Calculated properties

## (11-20) SrNiSi<sub>2</sub> surface [R3m], slab thickness = 5.8 Å
PET-OMat-S (machine-learned potential) results
surface energy: 0.82 J/m²

## stannite-type Cu<sub>2</sub>ZnSnS<sub>4</sub>, W<sub>Sn</sub>, 1 out of 5
evGW0@r2SCAN results
remark: doubtful
calculated widest gap near the Fermi level: 0.342 eV
calculated gap between filled and empty levels: 0.342 eV